Calculated properties

| Compound | Symmetry | Case | Method | Energy relative to the unstrained structure [meV per atom] | Uniaxial stress (+ tensile, − compressive) [GPa] |
|---|---|---|---|---|---|
| CuIrMoW | Pmm2 | uniaxial [010] strain of +1% | PET-OMat-S (machine-learned potential) | 1.697 | 3.583 |